When Cd3NbAu4 (space group P4/mmm) is calculated with PET-MAD-S 1.6 (machine-learned potential), the formation energy per atom is -0.17 eV/atom.
When La3Au2 (space group R-3c) is calculated with HSE, the formation energy per atom is -0.57 eV/atom.
When TlHF2 (space group R-3m) is calculated with SevenNet-0 (machine-learned potential), the formation energy per atom is -1.75 eV/atom.
When Li7Au2 (space group P-31m) is calculated with LDA, the formation energy per atom is -0.28 eV/atom.
We ran rVV10 on VMo3Se5Te3 (space group P3m1) and found that its formation energy per atom is -0.29 eV/atom.
When Li4PtO4 (space group I4/m) is calculated with r²SCAN, the formation energy per atom is -1.55 eV/atom.
We ran MACE-MPA-0 (machine-learned potential) on Mg5TeSe4 (space group Immm) and found that its formation energy per atom is -1.14 eV/atom.
We ran GGA-PBEsol on Cu2CdGeTe4 (space group Ama2) and found that its formation energy per atom is -0.11 eV/atom.
When La2CoAuC (space group P4/mmm) is calculated with optB88-vdW, the formation energy per atom is -0.56 eV/atom.
When Mn6C2O (space group Cmmm) is calculated with r²SCAN, the formation energy per atom is -0.35 eV/atom.
We ran GGA-PBEsol on Li5BiO5 (space group C2/m) and found that its formation energy per atom is -1.71 eV/atom.
When Sb6MoO12 (space group R-3) is calculated with r²SCAN, the formation energy per atom is -1.51 eV/atom.